Simulation summary

| compound | space group | system | functional | remark | result | lab value |
|---|---|---|---|---|---|---|
| rhombohedral ScGaAl2O6 | R3 | - | PBE | doubtful: it includes the strain energy of another functional's geometry | energy of formation -2.76 eV per atom | - |
| CoNiSi4 | P4/mmm | - | LDA | - | volume 12.5 Å³ per atom | - |
| orthorhombic CaSrZr2O6 | Cmmm | - | rigid-ion Morse (force field) | - | volume 13.7 Å³ per atom | - |
| rhombohedral CoNi2WO6 | R3 | - | PBE | - | energy of formation -1.20 eV per atom | - |
| monoclinic NaCrO2 | C2/m | - | PBEsol | - | calculated band gap 1.45 eV | - |
| orthorhombic Zn2SeTe | Pmc2_1 | - | Stillinger-Weber (force field) | - | volume 25.6 Å³ per atom | - |
| SrBiNO2 | I4/mcm | - | PBE | - | volume 16.1 Å³ per atom | - |
| rhombohedral Na3SbSeS3 | R3m | -0.75% biaxial strain in the (0001) plane | PBE | doubtful | mean electron mass 0.80 electron masses | - |
| Cu2ZnSnSe4 | Aem2 | - | PBE | - | density of states within about 0.4 eV of the Fermi level 0.329 states/eV per atom; energy relative to the I-4 order 55.11 meV/atom | - |
| Eu2FeF6 | Cmce | - | PBE+U | - | largest spin moment on one atom 6.740 μB | - |
| cubic ZrScAuGa | F-43m | - | r2SCAN | - | density of states within about 0.2 eV of the Fermi level 1.293 states/eV per atom; mean Fermi velocity 2.077 10⁵ m/s | - |
| 8H-SiC | - | - | r2SCAN | - | calculated smallest direct gap 3.285 eV | SiC (cubic, F-43m): smallest direct gap 6.0 eV (300 K) |